DFT results

r2SCAN meta-GGA predicts that CaNi2Rh3 (P6/mmm, hexagonal) has a L* (CIELAB colour) of 87, a color coordinate a* of -1, a b* coordinate in CIELAB colour space of 0.00 and a CIELAB chroma of 1.
r2SCAN meta-GGA predicts that Hf3TaB4 (Pm) has a calculated E_g^SOC of 0.00 eV.
r2SCAN meta-GGA predicts that TiV3Mo3 (P-1, triclinic) has a log-log slope of magnetic moment versus volume of 8.87 and a bulk modulus of elasticity of 192 GPa.
r²SCAN+SOC gives Cs2AlP3O10 (P21/c) a valence-band spin splitting Δ_v of 0.00 meV, a valence-band spin-splitting constant of 0.00 eV Å, a conduction-band spin splitting of 0.00 meV and a coefficient α of the linear-in-k spin splitting in the conduction band of 0.00 eV Å.